According to HSE06 (partly with r²SCAN force constants) + T-matrix and Boltzmann transport, Sn at the In position (Sn_{In}) in zinc-blende InP (F-43m) (N_defect = 1e20 cm^-3, charge state +1, free-carrier scattering omitted) (remark: the same calculation in r2SCAN missed its lab check on dopants that give free carriers; the defect's scattering is probably a little low) has an avg. phonon-defect scattering rate (ΔIFC only, f = 0.5 THz) of 0.0028 ns⁻¹, an avg. phonon-defect scattering rate (ΔIFC only, f = 1 THz) of 0.057 ns⁻¹, an avg. phonon-defect scattering rate (ΔIFC only, f = 1.5 THz) of 0.79 ns⁻¹, an avg. phonon-defect scattering rate (ΔIFC only, f = 2 THz) of 9.9 ns⁻¹ and an avg. phonon-defect scattering rate (ΔIFC only, f = 3 THz) of 24 ns⁻¹.
At the r²SCAN-D4//ωB97X-D3(BJ) level, the gas-phase EI fragmentation pathway ZrF3(NH2) + e⁻ → [ZrF3]⁺ + NH2 + 2e⁻ (remark: not checked against measurements) shows a thermochemical threshold E_th(0 K) of 12.05 eV.